rhombohedral Zn3GaAlO6 (R3m) was studied in LDA, where its ΔH_f equals -2.07 eV per atom.
Within r²SCAN, Mg4Te3S (P-43m) is found to have a ΔH_f of -1.17 eV per atom.